First-principles data

1. uncovered (111) face of copper, surface Cu atom (bonded to 9 Cu, and to Si of the adsorbate; level with the adsorbate-free surface's top heavy atom; Cu-Cu 2.50 to 2.54 Å, Cu-adsorbate Si 2.78 Å) beside intact adsorbed SiCl2, surface coverage 1.14 nm⁻²: PBEsol ΔSCF on r²SCAN+rVV10 geometries (remark: its lab check passed, but had no case like this; at best metastable, as a reacted form is lower) E_B(Cu 2p3/2) (E_F = 0, calibrated to one experimental line) 932.58 eV, Cu 2p3/2 binding energy shift relative to the substrate peak -0.23 eV